{"compound": "Ba₃O₆PtZn", "space_group": "R3̄c, #167", "system": "electron carriers", "method": "r2SCAN + SOC", "remark": "The electrons are so heavy that they may hop rather than move in bands, which the calculation assumes", "maximum power factor per unit relaxation time (PF/τ) at 300 K [×10¹⁰ W/(m K² s)]": 9.7, "maximum power factor per unit relaxation time (PF/τ) at 600 K [×10¹⁰ W/(m K² s)]": 12, "maximum power factor per unit relaxation time (PF/τ) at 900 K [×10¹⁰ W/(m K² s)]": 10}
{"compound": "C₁₂H₆N₄O₂Zn", "space_group": "Pc, #7", "system": "free holes", "method": "r2SCAN + SOC", "maximum power factor per unit relaxation time (PF/τ) at 300 K [×10¹⁰ W/(m K² s)]": 5.4, "maximum power factor per unit relaxation time (PF/τ) at 600 K [×10¹⁰ W/(m K² s)]": 10, "maximum power factor per unit relaxation time (PF/τ) at 900 K [×10¹⁰ W/(m K² s)]": 13}
{"compound": "MgSiAsP", "space_group": "Cc", "system": "holes", "method": "r2SCAN + SOC", "maximum power factor per unit relaxation time (PF/τ) at 300 K [×10¹⁰ W/(m K² s)]": 28, "maximum power factor per unit relaxation time (PF/τ) at 600 K [×10¹⁰ W/(m K² s)]": 52, "maximum power factor per unit relaxation time (PF/τ) at 900 K [×10¹⁰ W/(m K² s)]": 62}
{"compound": "Fe2P-type GePt₂", "system": "free holes", "method": "HSE06 + SOC", "maximum power factor per unit relaxation time (PF/τ) at 300 K [×10¹⁰ W/(m K² s)]": 0.21, "maximum power factor per unit relaxation time (PF/τ) at 600 K [×10¹⁰ W/(m K² s)]": 0.96, "maximum power factor per unit relaxation time (PF/τ) at 900 K [×10¹⁰ W/(m K² s)]": 2.3}
{"compound": "BaZnAsF", "space_group": "P4/nmm", "system": "holes", "method": "HSE06 + SOC", "maximum power factor per unit relaxation time (PF/τ) at 300 K [×10¹⁰ W/(m K² s)]": 8.8, "maximum power factor per unit relaxation time (PF/τ) at 600 K [×10¹⁰ W/(m K² s)]": 26, "maximum power factor per unit relaxation time (PF/τ) at 900 K [×10¹⁰ W/(m K² s)]": 44}
{"compound": "BaSrAuP", "space_group": "F-43m", "system": "electrons", "method": "HSE06 + SOC", "maximum power factor per unit relaxation time (PF/τ) at 300 K [×10¹⁰ W/(m K² s)]": 20, "maximum power factor per unit relaxation time (PF/τ) at 600 K [×10¹⁰ W/(m K² s)]": 54, "maximum power factor per unit relaxation time (PF/τ) at 900 K [×10¹⁰ W/(m K² s)]": 93}
{"compound": "Ag₂O₄S", "space_group": "I4̄2m, #121", "system": "free holes", "method": "HSE06 + SOC", "maximum power factor per unit relaxation time (PF/τ) at 300 K [×10¹⁰ W/(m K² s)]": 4.5, "maximum power factor per unit relaxation time (PF/τ) at 600 K [×10¹⁰ W/(m K² s)]": 12, "maximum power factor per unit relaxation time (PF/τ) at 900 K [×10¹⁰ W/(m K² s)]": 21}
{"compound": "Cs2NaBiCl6", "space_group": "Fm-3m", "system": "electrons", "method": "HSE06 + SOC", "maximum power factor per unit relaxation time (PF/τ) at 300 K [×10¹⁰ W/(m K² s)]": 7.5, "maximum power factor per unit relaxation time (PF/τ) at 600 K [×10¹⁰ W/(m K² s)]": 13, "maximum power factor per unit relaxation time (PF/τ) at 900 K [×10¹⁰ W/(m K² s)]": 13}
{"compound": "orthorhombic AgInS₂", "system": "free holes", "method": "r2SCAN + SOC", "remark": "The undoped crystal's own electrons and holes change the coefficient by 10 μV/K or more up to 10¹⁸ per cm³ at 900 K, and the second set's often at heavier doping and lower temperature too. Those values hang on the gap, and on giving electrons and holes the same relaxation time. r2SCAN usually makes a gap too narrow. HSE06 gives these bands a gap of 1.61 eV", "maximum power factor per unit relaxation time (PF/τ) at 300 K [×10¹⁰ W/(m K² s)]": 9.7, "maximum power factor per unit relaxation time (PF/τ) at 600 K [×10¹⁰ W/(m K² s)]": 22, "maximum power factor per unit relaxation time (PF/τ) at 900 K [×10¹⁰ W/(m K² s)]": 31}
{"compound": "B₂BaO₆Zr", "space_group": "R3̄c, #167", "system": "free holes", "method": "r2SCAN + SOC", "maximum power factor per unit relaxation time (PF/τ) at 300 K [×10¹⁰ W/(m K² s)]": 8.1, "maximum power factor per unit relaxation time (PF/τ) at 600 K [×10¹⁰ W/(m K² s)]": 19, "maximum power factor per unit relaxation time (PF/τ) at 900 K [×10¹⁰ W/(m K² s)]": 26}
{"compound": "GeHg₂Se₄", "space_group": "I4̄, #82", "system": "electron carriers", "method": "r2SCAN + SOC", "remark": "The undoped crystal's own electrons and holes change the coefficient by 10 μV/K or more up to 10¹⁸ per cm³ at 900 K, and the second set's often at heavier doping and lower temperature too. Those values hang on the gap, and on giving electrons and holes the same relaxation time. r2SCAN usually makes a gap too narrow. HSE06 gives these bands a gap of 1.14 eV", "maximum power factor per unit relaxation time (PF/τ) at 300 K [×10¹⁰ W/(m K² s)]": 1.2, "maximum power factor per unit relaxation time (PF/τ) at 600 K [×10¹⁰ W/(m K² s)]": 3.2, "maximum power factor per unit relaxation time (PF/τ) at 900 K [×10¹⁰ W/(m K² s)]": 6.7}
{"compound": "In₄P₄SZn", "space_group": "R3m, #160", "system": "electron carriers", "method": "r2SCAN + SOC", "maximum power factor per unit relaxation time (PF/τ) at 300 K [×10¹⁰ W/(m K² s)]": 1.3, "maximum power factor per unit relaxation time (PF/τ) at 600 K [×10¹⁰ W/(m K² s)]": 3.4, "maximum power factor per unit relaxation time (PF/τ) at 900 K [×10¹⁰ W/(m K² s)]": 6.7}